First-principles data

Crystal  Space group  Case  Functional  Remark  Result
Ba5Sr4Ca4  P-1  neutral Ba interstitial, 26-atom cell  HISS  doubtful: the cells may differ in a second way, such as a distortion that only some of them made, so their differences needn't come from the stated change  density of states N(E) averaged over approximately EF ± 0.4 eV 1.130 states/eV per atom
UWC2 (uranium tungsten carbide)  No. 62  -  OFR2  -  density of states N(E) averaged over approximately EF ± 0.4 eV 0.999 states/eV per atom
WMn2Ga  Fm-3m  neutral Mn-on-Ga antisite, 32-atom cell  r²SCAN  -  density of states N(E) averaged over approximately EF ± 0.4 eV 0.546 states/eV per atom; electron spin polarization in an energy window around EF -12.21 %; net μ_spin per cell 46.42 μ_B; maximum atom-resolved spin moment 3.879 μ_B
Hf2Ti3Al2C3 (hafnium titanium aluminum carbide)  No. 160  neutral titanium vacancy defect (site 1 of 3), 40-atom cell  r²SCAN+SOC  -  density of states N(E) averaged over approximately EF ± 0.4 eV 0.382 states/eV per atom
HfNbSn2S8  -  neutral S vacancy (site 5 of 8) in a sheet, 36-atom cell  SOGGA  -  density of states N(E) averaged over approximately EF ± 0.4 eV 0.267 states/eV per atom
RuCo5Al6  C2/m  -  GGA-PBEsol  -  density of states N(E) averaged over approximately EF ± 0.4 eV 0.363 states/eV per atom
Sc2RhGa3 intermetallic  No. 194  -  vdW-DF2  doubtful: the average over energy may be far from the value at the Fermi level itself, and can even change the other way  density of states N(E) averaged over approximately EF ± 0.4 eV 0.705 states/eV per atom
Ti3Nb3Si4 (titanium niobium silicide)  No. 38  titanium-site hafnium (6-fold site), 1 in 9  GGA-PBEsol  -  density of states N(E) averaged over approximately EF ± 0.4 eV 0.416 states/eV per atom
V2CrMn intermetallic  No. 123  chromium-site antimony, 1 in 8  vdW-DF2  -  density of states N(E) averaged over approximately EF ± 0.4 eV 0.689 states/eV per atom
Cu3SbS4  P-43m  Pt substituting for Cu, 1 in 12  vdW-DF2  -  density of states N(E) averaged over approximately EF ± 0.4 eV 0.398 states/eV per atom
CaPtAs (calcium platinum arsenide)  No. 187  neutral arsenic vacancy defect, 24-atom cell  AM05  doubtful  density of states N(E) averaged over approximately EF ± 0.4 eV 0.473 states/eV per atom
TiIr  Cmcm  -  GGA-PBEsol  -  density of states N(E) averaged over approximately EF ± 0.4 eV 0.788 states/eV per atom; isotropic shear modulus μ (Hill approximation) 87.12 GPa; Young's modulus (Voigt–Reuss–Hill average) 233.9 GPa; ν (Hill average) 0.343; longitudinal wave velocity of the polycrystalline aggregate 5.162 km/s; transverse wave speed cT in a polycrystalline solid 2.525 km/s
Ti2SiGe3  C222  Al substituting for Si, 1 in 6  r²SCAN  -  density of states N(E) averaged over approximately EF ± 0.4 eV 0.385 states/eV per atom
Ba2MgZn3Si4 (barium magnesium zinc silicide)  No. 115  silicon-site lead (site 1 of 3), 25% Pb  r²SCAN  -  density of states N(E) averaged over approximately EF ± 0.4 eV 0.179 states/eV per atom
VAgGa intermetallic  No. 129  -  LDA  -  density of states N(E) averaged over approximately EF ± 0.4 eV 0.513 states/eV per atom
Sb1 Sc1 Se1 Te2  No. 12  neutral tellurium vacancy defect (next to 3 Sb), 30-atom cell  r²SCAN-L  -  density of states N(E) averaged over approximately EF ± 0.4 eV 0.222 states/eV per atom